Calculated properties

perovskite F3KZn
functional: r2SCAN
average electron effective mass: 0.46 m_e

ZB AsGa, at 4 GPa
functional: PBEsol
average electron effective mass: 0.05 m_e
observed: AsGa (zinc blende, F-43m) at ambient pressure: electron mass 0.067 m_e (0 K)

β-cristobalite-type GeO2 [I-42d]
functional: LDA
average electron effective mass: 0.47 m_e

antifluorite Rb2S
functional: PBE+D3(BJ)
average electron effective mass: 0.34 m_e

O4SiTi [F-43m]
functional: LAK
average electron effective mass: 4.12 m_e

AlGa2N3 [I-4m2]
functional: LDA
average electron effective mass: 0.23 m_e

CaMg2Sb2 [P-3m1], -1.5% biaxial strain in the (0001) plane, other dimensions held
functional: LDA
average electron effective mass: 0.27 m_e

MgAl2O4 spinel [Fd-3m], -4.5% biaxial strain in the (001) plane, other dimensions held
functional: PBEsol
average electron effective mass: 0.41 m_e

B3N2P [I-4m2]
functional: PBE
average electron effective mass: 0.43 m_e

N2NaSb [R-3m]
functional: PBE
average electron effective mass: 0.19 m_e

AlCaHSi [P3m1]
functional: GLLB-SC
average electron effective mass: 0.38 m_e

Ba2InVO6 [Fm-3m]
functional: mBJ
average electron effective mass: 3.13 m_e